Simulation summary

r2SCAN+rVV10 run on monoclinic CsPdSi in C2/m, monoclinic finished: E_form = -0.39 eV/atom
r²SCAN run on orthorhombic F4K2Zn in Pbam, orthorhombic finished: E_form = -2.81 eV/atom
PBE run on NaCl-type AsTh finished: E_form = -1.40 eV/atom
r²SCAN run on pyroxene CaGe2O6Zn finished: E_form = -2.15 eV/atom